{"compound": "(110)-oriented pyrite-type ZnSe2 surface", "system": "6.6 Å film", "method": "HSE06@PBE", "calculated band gap [eV]": 1.6}
{"compound": "Ga2Al2BiAs3", "space_group": "No. 42", "method": "GGA-PBEsol", "volume [Å³/atom]": 25}
{"compound": "TiMoN2", "space_group": "No. 187", "method": "GGA-PBEsol", "bulk modulus [GPa]": 333}
{"compound": "SnPt2Se6", "space_group": "No. 164", "method": "SCAN", "density of states within about 0.4 eV of the Fermi level [states/eV per atom]": 0.108}
{"compound": "BN", "space_group": "No. 187", "system": "isolated sheet, 2 layers", "method": "rev-vdW-DF2", "mean distance to the nearest neighbour [Å]": 1.449, "height between the outermost atoms [Å]": 3.282, "mean spacing of the layers [Å]": 3.281}
{"compound": "CdZnTe2", "space_group": "P3m1", "system": "neutral Te vacancy (next to 1 Cd and 3 Zn), 36-atom cell, from the pure elements", "method": "PET-MAD-S 1.6+D3(BJ) (machine-learned potential)", "defect formation energy [eV]": 3.5}
{"compound": "Cu3Au-type PtNi3", "system": "Zn_Pt center, 1 in 8", "method": "GGA-PBE", "density of states within about 0.4 eV of the Fermi level [states/eV per atom]": 1.501, "spin polarisation near the Fermi level [%]": -52.51, "net spin moment of the cell [μB]": 16.9, "largest spin moment on one atom [μB]": 0.634}
{"compound": "CdSnGe2Te2", "space_group": "No. 160", "system": "neutral Sn_Te center (next to 3 Cd), 24-atom cell, from the pure elements", "method": "PBE+D3(BJ)", "defect formation energy [eV]": 0.9}
{"compound": "α-WP2", "system": "neutral V_P center (8-fold site), 36-atom cell", "method": "GGA-PBEsol", "density of states within about 0.4 eV of the Fermi level [states/eV per atom]": 0.381}
{"compound": "Al", "method": "GGA-PBE", "density of states within about 0.2 eV of the Fermi level [states/eV per atom]": 0.412, "mean Fermi velocity [10⁵ m/s]": 14.34}
{"compound": "(11-20)-oriented In2AlAs2Sb surface", "space_group": "No. 156", "system": "4.3 Å film", "method": "GGA-PBEsol", "surface energy [J/m2]": 0.4}
{"compound": "ZrMoN2", "space_group": "P-6m2", "method": "GGA-PBE", "remark": "without LO-TO splitting", "top optical phonon [cm-1]": 524}
{"compound": "TiSn2Se6", "space_group": "No. 148", "system": "isolated sheet, 1 layer", "method": "PBE+D3(BJ)", "energy of formation [eV/atom]": -0.4}
{"compound": "RbLi4La", "space_group": "P6/mmm", "method": "AM05", "density of states within about 0.2 eV of the Fermi level [states/eV per atom]": 0.829}
{"compound": "B2 RuAl", "space_group": "Pm-3m", "system": "Si substituting for Al, 1 in 16", "method": "r²SCAN", "density of states within about 0.4 eV of the Fermi level [states/eV per atom]": 0.698}
{"compound": "ordered Sb2Se0.5Te2.5", "space_group": "No. 10", "system": "Cl_Se center, 1 in 4", "method": "r²SCAN+D3(BJ)", "lattice constant a [Å]": 7.334, "lattice constant b [Å]": 4.270, "lattice constant c [Å]": 10.54, "mean distance from the doped site to its 6 nearest neighbours [Å]": 3.163, "change in volume per atom [%]": 0.396}
{"compound": "PbSi5C6", "space_group": "No. 156", "system": "neutral V_C center (site 4 of 6), 36-atom cell", "method": "SCAN", "calculated gap between filled and empty levels [eV]": 0.000}
{"compound": "CoCu", "space_group": "No. 123", "method": "MEAM (force field)", "volume [Å³/atom]": 12}
{"compound": "ordered InTe0.25S0.75", "system": "isolated sheet", "method": "MACE-MPA-0 (machine-learned potential)", "energy of mixing from InS and InTe as such sheets [meV/atom]": 15.82}
{"compound": "WMoO4", "space_group": "P-6m2", "system": "Cl substituting for O (next to 3 W), 6.25% Cl", "method": "PBE+D3(BJ)", "net spin moment of the cell [μB]": 1, "largest spin moment on one atom [μB]": 0.162}
{"compound": "beta-quartz GeO2", "measured": "GeO2 (hexagonal, P3121): formation enthalpy -132.58 kcal/mol (298 K, fluorine bomb calorimetry)", "method": "GGA-PBE", "energy of formation [eV/atom]": -1.6}
{"compound": "rock-salt ZrC", "space_group": "Fm-3m", "system": "(001) surface, 14.0 Å film", "measured": "ZrC (Fm-3m): mean surface energy 0.9 J/m²", "method": "PET-MAD-S 1.6 (machine-learned potential)", "surface energy [J/m2]": 1.8}
{"compound": "(11-20)-oriented ordered Ge0.75Si0.25 surface", "space_group": "No. 156", "system": "8.0 Å film, hydrogen-capped", "method": "GGA-PBE", "surface energy relative to the bulk and H2 molecules [J/m²]": 0.292}
{"compound": "Te2GeO6", "space_group": "P21/c", "system": "(010) surface, 13.8 Å film", "method": "HSE", "calculated smallest direct gap [eV]": 3.878}
{"compound": "BaCuRuAs2", "space_group": "No. 119", "method": "GGA-PBE", "density of states within about 0.4 eV of the Fermi level [states/eV per atom]": 0.767}
{"compound": "(11-20)-oriented ordered ZnSe0.5Te0.5 surface", "space_group": "No. 156", "system": "8.4 Å film", "method": "PBE+D3(BJ)", "ionization energy [eV]": 5.5}
{"compound": "Na3AgS2", "space_group": "Ibam", "system": "neutral Ag-on-Na antisite (site 1 of 2), 24-atom cell", "method": "r²SCAN", "mean outward shift of the defect site's first shell of neighbours [Å]": -0.072, "largest shift of a host atom [Å]": 0.109}
{"compound": "TiSb2", "space_group": "No. 140", "system": "Sn_Sb center, 1 in 16", "method": "LAK", "remark": "doubtful: the average over energy may be far from the value at the Fermi level itself, and can even change the other way", "density of states within about 0.4 eV of the Fermi level [states/eV per atom]": 0.389}
{"compound": "PdNiGeSi", "space_group": "Pmc21", "system": "(010) surface, 6.1 Å film", "method": "GGA-PBE", "work function [eV]": 4.2}
{"compound": "BeZnO2", "space_group": "No. 156", "system": "Li_Be center, 1 in 9", "method": "PET-OMat-S (machine-learned potential)", "substitution energy [eV]": 1.6}
{"compound": "Ta2NbN3", "space_group": "No. 25", "system": "neutral V_N center (site 2 of 4), 24-atom cell", "method": "GGA-PBEsol", "mean outward shift of the defect site's first shell of neighbours [Å]": -0.024, "largest shift of a host atom [Å]": 0.095}
{"compound": "(110)-oriented VCoSi surface", "space_group": "No. 216", "system": "5.7 Å film", "method": "GGA-PBEsol", "work function [eV]": 4.5}